DFT results

Crystal  System  Functional  Remark  pre-reaction adsorption energy, negative when bound [eV]  E_rxn (separated products vs. separated reactants) [eV]  Energy of reaction from isolated reactants to adsorbed products, before any product desorbs [eV]  Energy needed to release the adsorbed product into the gas phase [eV]
2×1-reconstructed Si(100) with each dimer atom terminated by one H  reaction Si-H* + HfBr4 → Si-HfBr3* + HBr (ligand exchange on a hydrogen-ended surface), periodic surface cell, 1.18 nm²  ωB97M-V//r2SCAN+rVV10  not checked against measurements  -0.60  1.33  0.97  0.37